cementite-type Cr₃C, (0 0 1) surface plane, 8.9 Å film
functional: r2SCAN
workfunction: 4.57 eV

Lu₅ScRu₄Al₂ (I4/mmm)
functional: PBEsol
ΔH_f: -0.45 eV/atom

Ca2Pt3AlGe4 (P-4m2), neutral Pt vacancy (4-fold site), 30-atom cell, from the pure elements
functional: PET-MAD-S 1.6 (machine-learned potential)
formation energy: 2.02 eV

Cu₂ZnAlSe₄ (I4̄2m), neutral Se self-interstitial, 32-atom cell
functional: HISS
density of states within about 0.4 eV of the Fermi energy: 0.364 states/eV per atom

tricalcium silicate (P6₃mc), F at the O position (site 3 of 3), 1 in 20
functional: DD-r2SCANH
calculated width of the largest electronic gap close to E_F: 2.880 eV
calculated E_LUMO − E_HOMO: 2.832 eV
total magnetic moment per cell: 1 Bohr magnetons
highest spin magnetic moment among all atomic sites: 0.071 Bohr magnetons

H3SBr (R3m)
functional: r2SCAN+D3(BJ)
remark: doubtful: it relaxed to a cell whose proportions differ from the given one's by over 8%
calculated band gap E_g: 4.88 eV

YCu2Zn3 (P6/mmm), Cd substituting for Cu, 1 in 12
functional: r2SCAN+SOC
remark: doubtful: it includes the strain energy of another functional's geometry
ΔE_sub: 0.50 eV

Sr2AgGa3 (Fmmm), Zn substituting for Ga (site 1 of 2), 1 in 18
functional: PBEsol
density of states within about 0.4 eV of the Fermi energy: 0.597 states/eV per atom